First-principles data

[PBEsol] In₂Au₄BiSb in No. 38, -1.6% uniaxial deformation along [010]: mean atomic volume = 21.7 Å3/atom
[PBEsol] Ir2Ni4Al2C in P4/mmm: mean atomic volume = 11.6 Å3/atom